compound & case & theory & remark & result \\
\hline
a free-standing (100) film of 6 cation layers cut from β (C2/m) Ga2O3 & indexed on a 12.2 × 3.0 × 5.8 Å cell, 2×1 cell, bare, doped with 1 Si for Ga and 1 N for O per 35 Å² cell, dopants in the middle layers & r2SCAN on r2SCAN+rVV10 geometries & not checked against measurements & solution energy (taking up α-cristobalite and NH3 and giving off β-Ga2O3 and H2O) 2.211 eV per Si; magnitude of the dopant-induced change in the vacuum potential step across the slab 0.70 eV \\
vacuum-separated ZrO$_2$ (111) slab containing 6 cation planes and constructed from the non-centrosymmetric orthorhombic structure (space group Pca2_1) & polar axis c, with 1 × (OH⁻ added on the positive face and H⁺ added on the negative face), doped with 1 Si for Zr per 46 Å² cell, dopants in the outermost cation layer at the polarization's positive face & PBEsol on r2SCAN+rVV10 geometries & not checked against measurements & dissolution energy of SiO2 (α-cristobalite) with formation of monoclinic ZrO$_2$ 0.564 eV per Si \\
a free-standing (010) film of 6 cation layers cut from polar orthorhombic (Pca21) Hf0.5Zr0.5O2 & polar axis c, Hf and Zr in alternate planes, 2×1 cell, bare, doped with 1 Si for Hf per 53 Å² cell, dopants in the second cation layer & one-shot HSE06 on r2SCAN+rVV10 orbitals and geometries & not checked against measurements & dissolution energy of SiO2 (α-cristobalite) with formation of monoclinic HfO$_2$ 0.083 eV per Si \\